{"compound": "Br1 H2 Tb1", "space_group": "R3̄m", "method": "DFT-HSE06", "remark": "4f levels left out", "theoretical energy band gap [eV]": 2.39}
{"compound": "Na1 Po1 Tl1", "space_group": "P4/nmm", "method": "DFT-HSE06", "theoretical energy band gap [eV]": 1.18}